{"formula": "the reaction BHOC(CH3)(CHC(CH3)(O))* → acac* + BH* on Ir(100)", "case": "acac: acetylacetonate", "xc": "harmonic transition-state theory on r²SCAN+rVV10//rev-vdW-DF2", "remark": "the same calculation in rev-vdW-DF2 missed its lab check on barriers", "log10 of the forward rate constant in s⁻¹ (200 °C)": 5.8, "log10 of the forward rate constant in s⁻¹ (300 °C)": 7.0, "log10 of the forward rate constant in s⁻¹ (400 °C)": 7.9, "log10 of the backward rate constant in s⁻¹ (300 °C, per site at unit coverages)": 2.2}
{"formula": "reaction Mo(CH2CHCH2)Cp(CO)2* → Mo(CH2CHCH)Cp(CO)2* + H* on Mo(110) precovered with 9.1 CO per nm²", "case": "supercell area of 1.75 nm²", "xc": "harmonic transition-state theory on rev-vdW-DF2", "remark": "this method missed its lab check on clean surfaces' barriers; may be too fast, as any rise to the separated fragments isn't counted", "log10 of the forward rate constant in s⁻¹ (200 °C)": 9.5, "log10 of the forward rate constant in s⁻¹ (300 °C)": 10.3, "log10 of the forward rate constant in s⁻¹ (400 °C)": 10.8}
{"formula": "surface step SiH3N(CH3)2* → N(CH3)2* + SiH3* on molybdenum/silicon-terminated tetragonal MoSi2(110)", "xc": "harmonic transition-state theory on rev-vdW-DF2", "remark": "this method missed its lab check on barriers", "log10 of the forward rate constant in s⁻¹ (200 °C)": 4.9, "log10 of the forward rate constant in s⁻¹ (300 °C)": 6.2, "log10 of the forward rate constant in s⁻¹ (400 °C)": 7.2, "log10 of the backward rate constant in s⁻¹ (300 °C, per site at unit coverages)": 6.6, "log10 of the reaction probability per collision from the gas (300 °C)": 0.0}
{"formula": "reaction of adsorbed AlCl with adsorbed H to form adsorbed Al and adsorbed HCl on Rh(100)", "xc": "harmonic transition-state theory on optB88-vdW//rev-vdW-DF2", "remark": "the same calculation in rev-vdW-DF2 missed its lab check on barriers; freeing the products takes more than this barrier; only an estimate, as no saddle converged; a reactant or product has no intact minimum", "log10 of the forward rate constant in s⁻¹ (200 °C, per site at unit coverages)": -6.7, "log10 of the forward rate constant in s⁻¹ (300 °C, per site at unit coverages)": -3.3, "log10 of the forward rate constant in s⁻¹ (400 °C, per site at unit coverages)": -0.8}
{"formula": "reaction iPr-dad* → CH3CH(CH3)NCHCH* + CH3CH(CH3)N* on Ni/Si-terminated NiSi(010) (axes b < a < c)", "case": "iPr-dad: 1,4-diisopropyl-1,4-diazabutadiene", "xc": "harmonic transition-state theory on RPBE//rev-vdW-DF2", "remark": "may include a sideways shift of the top layer, which this method favours", "log10 of the forward rate constant in s⁻¹ (200 °C)": 7.3, "log10 of the forward rate constant in s⁻¹ (300 °C)": 8.4, "log10 of the forward rate constant in s⁻¹ (400 °C)": 9.1, "log10 of the backward rate constant in s⁻¹ (300 °C, per site at unit coverages)": -1.0, "log10 of the reaction probability per collision from the gas (300 °C)": -1.1}
{"formula": "Ru(dmbd)(CO)3(ads) → Ru(CH3C(CH)C(CH2)CH3)(CO)3(ads) + H(ads) on Ru(0001) bearing 3.8 NH per square nanometre", "case": "1.59 nm² cell, dmbd: 2,3-dimethylbutadiene", "xc": "harmonic transition-state theory on RPBE//rev-vdW-DF2", "remark": "a ligand is bound by another atom than usual; DFT didn't follow the whole path; may be too fast, as any rise to the separated fragments isn't counted", "log10 of the forward rate constant in s⁻¹ (200 °C)": 7.5, "log10 of the forward rate constant in s⁻¹ (300 °C)": 8.6, "log10 of the forward rate constant in s⁻¹ (400 °C)": 9.4}
{"formula": "HI dissociation (HI* → H* + I*) on CoSi2(111), Si terminated, at an I precoverage of 7.2 per nm²", "case": "supercell area of 1.12 nm²", "xc": "harmonic transition-state theory on optB88-vdW//rev-vdW-DF2", "remark": "the same calculation in rev-vdW-DF2 missed its lab check on clean surfaces' barriers", "log10 of the forward rate constant in s⁻¹ (200 °C)": 12.0, "log10 of the forward rate constant in s⁻¹ (300 °C)": 12.1, "log10 of the forward rate constant in s⁻¹ (400 °C)": 12.2, "log10 of the backward rate constant in s⁻¹ (300 °C, per site at unit coverages)": 8.4, "log10 of the reaction probability per collision from the gas (300 °C, if the layer doesn't block it)": 0.0}
{"formula": "reaction AlH* → Al* + H* on Al/Cu-terminated θ-CuAl2(101)", "xc": "harmonic transition-state theory on rev-vdW-DF2", "remark": "this method missed its lab check on barriers", "log10 of the forward rate constant in s⁻¹ (200 °C)": 10.0, "log10 of the forward rate constant in s⁻¹ (300 °C)": 10.5, "log10 of the forward rate constant in s⁻¹ (400 °C)": 10.8, "log10 of the backward rate constant in s⁻¹ (300 °C, per site at unit coverages)": 8.5}
{"formula": "fluorine transfer from adsorbed SiCl3F to the Si-terminated HfSi(210) surface (b < c < a setting) to form adsorbed SiCl3", "xc": "harmonic transition-state theory on rev-vdW-DF2", "remark": "this method missed its lab check on barriers; the path may rise further; only an estimate, as no saddle converged; further bonds break past the saddle", "log10 of the forward rate constant in s⁻¹ (200 °C)": 10.8, "log10 of the forward rate constant in s⁻¹ (300 °C)": 11.1, "log10 of the forward rate constant in s⁻¹ (400 °C)": 11.2, "log10 of the backward rate constant in s⁻¹ (300 °C, per site at unit coverages)": -5.1, "log10 of the reaction probability per collision from the gas (300 °C)": -0.5}
{"formula": "the reaction Ni(CH2CHCH2)(Cp)* + H* → Ni(Cp)* + CH3CHCH2* on Al/Ni-terminated NiAl(110) precovered with 10.7 H per nm²", "case": "0.94 nm² cell", "xc": "harmonic transition-state theory on optB88-vdW//rev-vdW-DF2", "remark": "the same calculation in rev-vdW-DF2 missed its lab check on clean surfaces' barriers; the path may rise further; only an estimate, as no saddle converged; may be too fast, as any rise to the separated fragments isn't counted", "log10 of the forward rate constant in s⁻¹ (200 °C, per site at unit coverages)": 9.3, "log10 of the forward rate constant in s⁻¹ (300 °C, per site at unit coverages)": 9.8, "log10 of the forward rate constant in s⁻¹ (400 °C, per site at unit coverages)": 10.1}
{"formula": "SiH2Br2* dissociation to SiH2Br* and Br* on C54-phase TiSi2(131) with mixed Si/Ti termination (indexed with a < b < c)", "xc": "harmonic transition-state theory on rev-vdW-DF2", "remark": "this method missed its lab check on barriers; an adsorbate has partly split; it probably has a faster way to split", "log10 of the forward rate constant in s⁻¹ (200 °C)": 11.7, "log10 of the forward rate constant in s⁻¹ (300 °C)": 11.9, "log10 of the forward rate constant in s⁻¹ (400 °C)": 12.0}
{"formula": "ring-opening of surface-bound cyclo[C(CH)CHCHCHCH] into CHCHCHCHCCH* on the hafnium/nitrogen-terminated (100) facet of HfN", "xc": "harmonic transition-state theory on r²SCAN+rVV10//rev-vdW-DF2", "remark": "the same calculation in rev-vdW-DF2 missed its lab check on barriers", "log10 of the forward rate constant in s⁻¹ (200 °C)": -1.7, "log10 of the forward rate constant in s⁻¹ (300 °C)": 1.0, "log10 of the forward rate constant in s⁻¹ (400 °C)": 2.9, "log10 of the backward rate constant in s⁻¹ (300 °C)": 6.4}
{"formula": "SiI2OCH3* ⟶ SiIOCH3* + I* on the Si-terminated ZrSi2(021) surface (c < a < b)", "xc": "harmonic transition-state theory on RPBE//rev-vdW-DF2", "log10 of the forward rate constant in s⁻¹ (200 °C)": 9.8, "log10 of the forward rate constant in s⁻¹ (300 °C)": 10.3, "log10 of the forward rate constant in s⁻¹ (400 °C)": 10.7, "log10 of the backward rate constant in s⁻¹ (300 °C, per site at unit coverages)": 3.1}
{"formula": "the reaction Ru(tmm)(CO)* → Ru(tmm)* + CO* on Al/Ru-terminated RuAl(110)", "case": "tmm: trimethylenemethane", "xc": "harmonic transition-state theory on RPBE//rev-vdW-DF2", "log10 of the forward rate constant in s⁻¹ (200 °C)": 9.7, "log10 of the forward rate constant in s⁻¹ (300 °C)": 10.2, "log10 of the forward rate constant in s⁻¹ (400 °C)": 10.6, "log10 of the backward rate constant in s⁻¹ (300 °C, per site at unit coverages)": 7.5}
{"formula": "elementary step Si3H8* → SiH3SiH2SiH2* + H* on the Si termination of NbSi2(10-12) at 5.2 nm⁻² I precoverage", "case": "supercell area of 1.53 nm²", "xc": "harmonic transition-state theory on RPBE//rev-vdW-DF2", "remark": "an adsorbed state may be short-lived; the surface itself rearranges; the layer rearranges into a higher form than its reference, and a lower one may exist; no saddle, as the path falls straight to the products; the reactant is unbound in this method, so this means little", "log10 of the forward rate constant in s⁻¹ (200 °C)": 11.0, "log10 of the forward rate constant in s⁻¹ (300 °C)": 11.0, "log10 of the forward rate constant in s⁻¹ (400 °C)": 11.0}